Relaxed structures from a DFT study of these cases:
- H2 adsorbed on amorphous TiO2 with 4.1 OH per nm², carrying the product of O-H* + Ru(PhEt)(Et-chd) → O-Ru(PhEt)(Et-chd·H)*
- the reaction Ru(PhEt)(Et-chd·H)* + H2 → Ru(Et-chd·H)(H2)* + PhEt (with the co-reactant's H-H bond parted) on amorphous TiO2 with 4.1 OH per nm², carrying the product of O-H* + Ru(PhEt)(Et-chd) → O-Ru(PhEt)(Et-chd·H)*
- the reaction Ru(PhEt)(Et-chd·H)* + H2 → RuH(PhEt)(Et-chd·H)* + H* (with that H on an atom that held the fragment) on amorphous TiO2 with 4.1 OH per nm², carrying the product of O-H* + Ru(PhEt)(Et-chd) → O-Ru(PhEt)(Et-chd·H)*
- the reaction Ru(PhEt)(Et-chd·H)* + H2 → RuH(PhEt)* + Et-chd·H2 on amorphous TiO2 with 4.1 OH per nm², carrying the product of O-H* + Ru(PhEt)(Et-chd) → O-Ru(PhEt)(Et-chd·H)*

They can include metastable forms and reference structures, such as a clean host or a free molecule. Learned potentials proposed many of the starting structures, and made any amorphous part.

A slab (C16H28O75RuTi36), relaxed in r2SCAN+rVV10 with the first 47 atoms held:
156
Lattice="13 0 0 -6.5 11.2583 0 0 0 30" pbc="T T F"
O 7.145 3.862 6
O -3.152 5.491 6.403
O 4.19 3.112 6.476
O 3.922 0.177 6.751
Ti 8.773 4.061 6.781
O -2.293 8.465 6.923
O 9.6 2.466 7.042
Ti 5.65 3.967 7.07
Ti -2.344 6.75 7.476
Ti 3.905 1.723 7.724
O 5.365 5.664 7.66
Ti -2.189 10.043 7.885
O -0.652 6.258 7.987
Ti 9.406 1.253 8.396
O 8.118 4.448 8.43
O 4.618 8.38 8.356
O 4.009 11.092 8.418
O 5.609 2.754 8.466
O 7.615 0.843 8.588
O 2.293 1.978 8.579
O -0.467 9.516 8.633
O -3.709 9.711 8.83
Ti 5.281 6.845 9.042
O 4.681 0.531 9.054
O -3.212 6.684 9.059
O 7.301 7.459 9.077
O 1.489 4.777 9.332
O 6.505 10.214 9.358
Ti 4.756 9.804 9.48
Ti 6.247 1.338 9.596
Ti 8.244 5.801 9.605
Ti 0.102 5.889 9.558
Ti -5.104 9.102 9.731
O 9.808 2.031 9.946
O 3.756 6.204 9.909
Ti 1.299 1.832 10.098
Ti 0.307 9.35 10.187
O 2.165 9.78 10.227
O -0.526 1.768 10.281
O 6.402 5.481 10.282
O 0.693 7.411 10.531
Ti 2.87 4.807 10.566
O -1.097 5.112 10.661
O 4.293 3.589 10.766
O 5.373 8.192 10.752
O -0.17 11.157 10.923
O 1.778 0.325 10.963
O 6.783 2.572 11.077
Ti 10.989 1.424 11.197
O 8.907 5.043 11.156
O 1.807 3.085 11.335
O -1.386 8.978 11.264
O 4.39 10.724 11.274
Ti 5.806 4.26 11.447
O -4.389 8.748 11.433
Ti -2.451 4.959 11.843
Ti 2.668 10.111 11.961
O 10.712 3.06 12.146
O 1.962 5.506 12.108
O 8.772 0.711 12.166
Ti 1.493 7.292 12.31
Ti -2.822 8.575 12.329
O 4.68 5.581 12.376
Ti 5.063 7.499 12.355
O 3.124 8.124 12.369
O 0.936 9.354 12.431
O -2.439 6.765 12.543
Ti -0.751 10.41 12.63
Ti 2.137 0.094 12.725
Ti 7.46 1.831 12.674
O -2.71 10.635 12.692
O 6.792 6.975 12.99
O 11.905 1.181 13.092
Ti 1.868 3.42 13.204
O 6.335 3.898 13.326
O 5.457 8.977 13.449
O 6.248 0.748 13.471
O 2.139 1.666 13.566
O -5.593 10.341 13.621
O -2.225 4.745 13.805
O 0.477 6.919 13.839
Ti -1.453 3.004 13.88
O -1.204 9.166 13.93
Ti 5.401 10.798 13.917
O 0.259 3.683 13.952
H 0.233 5.989 13.976
Ti 7.319 8.36 13.988
O 3.486 10.466 14.023
O 8.39 2.605 14.118
O -3.787 8.183 14.068
O 3.259 4.015 14.236
Ti 4.784 4.943 14.203
Ti -2.93 6.434 14.453
O 4.401 6.679 14.694
H 7.092 0.351 14.971
O 8.51 5.601 15.033
H -2.897 10.228 15.032
H 4.436 1.322 15.133
Ti 7.492 4.137 15.058
O 10.797 2.403 15.386
Ti -0.461 8.371 15.422
O 7.88 0.326 15.545
O 1.394 8.847 15.453
O -1.682 6.871 15.592
Ti 2.692 10.014 15.647
O 5.862 4.591 15.706
O 6.745 8.15 15.693
O 5.786 11.117 15.666
Ti 9.075 1.852 15.779
C -3.15 10.853 15.876
C 3.876 0.894 15.953
H 6.35 10.459 16.1
Ti 5.04 7.578 16.155
O 8.167 3.161 16.541
O 3.984 8.982 16.478
O -0.999 9.346 16.709
O 9.816 0.339 16.834
H 10.788 0.31 16.856
H -4.245 9.244 16.85
C -3.897 10.266 16.932
C 3.718 1.58 17.173
H 4.173 2.557 17.298
H 5.455 5.641 17.416
O 5.081 6.515 17.614
H 7.234 0.51 17.808
Ru -1.93 10.852 17.758
H 1.184 9.337 17.985
H 1.015 3.05 18.094
C -4.129 11.024 18.101
C 2.88 1.077 18.219
C 0.152 11.157 18.488
H 6.134 2.515 18.553
H -0.58 8.047 18.753
H 0.3 1.672 18.929
C 0.711 9.804 18.85
H -4.705 10.604 18.919
C 1.016 2.489 19.03
C 2.42 1.956 19.343
C 5.794 0.566 19.368
C -0.405 8.896 19.415
C 5.907 2.055 19.52
H 3.099 2.799 19.469
C -1.655 9.733 19.557
H 1.506 9.96 19.59
H 0.67 3.151 19.825
H -2.539 9.163 19.844
H 4.979 2.489 19.894
H 7.991 2.004 20.127
H 2.404 1.4 20.285
H -0.114 8.492 20.395
C -1.347 10.951 20.423
C 7.038 2.382 20.502
H 7.13 3.461 20.636
H 4.248 0.168 20.81
H -0.69 10.741 21.287
H 6.855 1.934 21.48

A slab (C16H30O75RuTi36), relaxed in r2SCAN+rVV10 with the first 47 atoms held:
158
Lattice="13 0 0 -6.5 11.2583 0 0 0 30" pbc="T T F"
O 7.145 3.862 6
O -3.152 5.491 6.403
O 4.19 3.112 6.476
O 3.922 0.177 6.751
Ti 8.773 4.061 6.781
O -2.293 8.465 6.923
O 9.6 2.466 7.042
Ti 5.65 3.967 7.07
Ti -2.344 6.75 7.476
Ti 3.905 1.723 7.724
O 5.365 5.664 7.66
Ti -2.189 10.043 7.885
O -0.652 6.258 7.987
Ti 9.406 1.253 8.396
O 8.118 4.448 8.43
O 4.618 8.38 8.356
O 4.009 11.092 8.418
O 5.609 2.754 8.466
O 7.615 0.843 8.588
O 2.293 1.978 8.579
O -0.467 9.516 8.633
O -3.709 9.711 8.83
Ti 5.281 6.845 9.042
O 4.681 0.531 9.054
O -3.212 6.684 9.059
O 7.301 7.459 9.077
O 1.489 4.777 9.332
O 6.505 10.214 9.358
Ti 4.756 9.804 9.48
Ti 6.247 1.338 9.596
Ti 8.244 5.801 9.605
Ti 0.102 5.889 9.558
Ti -5.104 9.102 9.731
O 9.808 2.031 9.946
O 3.756 6.204 9.909
Ti 1.299 1.832 10.098
Ti 0.307 9.35 10.187
O 2.165 9.78 10.227
O -0.526 1.768 10.281
O 6.402 5.481 10.282
O 0.693 7.411 10.531
Ti 2.87 4.807 10.566
O -1.097 5.112 10.661
O 4.293 3.589 10.766
O 5.373 8.192 10.752
O -0.17 11.157 10.923
O 1.778 0.325 10.963
O 6.778 2.572 11.076
Ti 10.988 1.422 11.194
O 8.902 5.04 11.156
O 1.806 3.079 11.346
O -1.383 8.975 11.285
O 4.39 10.724 11.271
Ti 5.808 4.258 11.444
O -4.4 8.736 11.43
Ti -2.453 4.951 11.837
Ti 2.665 10.121 11.953
O 10.704 3.052 12.147
O 1.967 5.514 12.101
O 8.769 0.713 12.156
Ti 1.505 7.297 12.305
Ti -2.842 8.573 12.324
O 4.688 5.589 12.37
Ti 5.069 7.505 12.36
O 3.129 8.13 12.365
O 0.936 9.343 12.42
O -2.439 6.762 12.533
Ti 2.15 0.105 12.728
Ti 7.447 1.822 12.675
Ti -0.75 10.396 12.652
O -2.715 10.607 12.709
O 6.799 6.984 12.988
O 11.936 1.188 13.08
Ti 1.88 3.408 13.216
O 6.337 3.899 13.323
O 6.254 0.737 13.481
O 5.465 8.99 13.454
O 2.181 1.662 13.596
O -5.574 10.348 13.623
O -2.22 4.74 13.79
O 0.482 6.87 13.841
Ti -1.448 3.001 13.876
H 0.219 5.939 13.932
Ti 5.429 10.813 13.916
O 0.268 3.682 13.953
Ti 7.33 8.366 13.988
O -1.161 9.212 14.003
O 3.504 10.522 14.014
O 8.366 2.572 14.136
O -3.775 8.186 14.061
O 3.261 4.041 14.235
Ti 4.792 4.954 14.196
Ti -2.928 6.429 14.433
O 4.404 6.698 14.672
H 7.077 0.319 15.039
O 8.517 5.595 15.017
Ti 7.494 4.138 15.057
H -3.155 10.671 15.147
O 1.484 8.825 15.261
O 10.783 2.403 15.369
Ti -0.357 8.263 15.356
O 7.842 0.3 15.644
O -1.655 6.832 15.552
Ti 2.708 10.027 15.607
O 5.876 4.631 15.698
O 6.761 8.14 15.691
O 5.809 11.143 15.662
Ti 9.066 1.847 15.794
H 4.876 1.172 15.913
Ti 5.047 7.586 16.135
H 6.378 10.509 16.122
C -2.937 10.77 16.201
O 8.182 3.177 16.547
O 4.003 9 16.451
C 4.45 0.472 16.628
H 10.82 0.336 16.816
O 9.846 0.35 16.824
H -4.245 9.143 16.763
O -0.672 9.041 16.85
C -3.549 9.897 17.113
H 4.149 3.239 17.41
H 5.351 5.649 17.447
H 0.327 6.639 17.514
O 5.017 6.545 17.614
H 2.093 8.366 17.716
H 6.326 2.092 17.861
C 4.792 0.59 17.994
C 4.469 3.03 18.432
C 5.453 1.857 18.477
C 0.52 7.017 18.522
C 1.339 8.288 18.492
C -3.243 9.991 18.45
H -1.632 7.322 18.565
Ru -0.107 9.936 18.56
H 4.93 3.932 18.839
C -2.305 10.943 18.9
H 3.578 2.812 19.026
H 1.116 6.241 19.018
H 3.164 10.225 18.99
H -3.715 9.33 19.168
C -0.804 7.263 19.274
H 0.664 11.152 19.277
H 5.806 1.726 19.501
C 1.546 9.011 19.675
H 4.119 8.042 19.761
C 2.816 9.773 19.921
H -1.023 6.437 19.964
H 0.004 10.77 19.956
H -2.217 11.13 19.964
C -0.667 8.557 20.05
C 3.895 8.837 20.474
H -1.556 8.841 20.613
H 2.632 10.588 20.629
H 4.817 9.387 20.67
C 0.645 8.588 20.818
H 0.929 7.622 21.265
H 3.577 8.374 21.412
H 0.644 9.342 21.608
